Calculated properties

crystal; space group; method; result
RuIr2Te6; C2/m; r2SCAN; "absorptive part of the interband relative permittivity at 0.5 eV 12; absorptive part of the interband relative permittivity at 0.75 eV 10; absorptive part of the interband relative permittivity at 1 eV 7.8; absorptive part of the interband relative permittivity at 1.25 eV 17; absorptive part of the interband relative permittivity at 1.5 eV 15; absorptive part of the interband relative permittivity at 2 eV 20"
VRb3F6; P-1, #2; r²SCAN+U; energy separation to the next valence band of the same spin 0.00 eV